Calculated properties

[r²SCAN+U] Ni4Ag3YO12 in Im-3: Ag 4d projected DOS at the Fermi level (states/eV per Ag atom) = 0.046, Y 4d projected DOS at the Fermi level (states/eV per Y atom) = 0.013, Ni 3d projected DOS at the Fermi level (states/eV per Ni atom) = 0.20, O 2p projected DOS at the Fermi level (states/eV per O atom) = 0.16
[r²SCAN+rVV10] BiAg8Te6 in R-3: Ag 4d projected DOS at the Fermi level (states/eV per Ag atom) = 0.12, Bi 6s projected DOS at the Fermi level (states/eV per Bi atom) = 0.074, Bi 6p projected DOS at the Fermi level (states/eV per Bi atom) = 0.12, Te 5s projected DOS at the Fermi level (states/eV per Te atom) = 0.009, Te 5p projected DOS at the Fermi level (states/eV per Te atom) = 0.89